Calculated properties

With ωB97X, we obtain for Li6BiSb [P4/mmm] (remark: doubtful: it includes the strain energy of another functional's geometry) an energy of mixing from Li3Sb and Li3Bi in the Fm-3m structure of 1.372 meV/atom.